formula	system	method	remark	change in the cell's dipole moment on adsorption (positive if its positive end points outward) [e Å]	zero-point correction to the adsorption energy [eV]	harmonic entropy of adsorption (250 °C, 1 bar) [J/(mol K)]
methylated amorphous SiO₂ as a model for SiOCH, with 2.8 Si–CH₃ nm⁻² and 1.4 OH nm⁻²	WF6 adsorbed, surface cell area 1.45 nm²	r2SCAN+rVV10	one patch of a glass that a learned potential made; the slab may have a lower form	-0.05	0.02	-147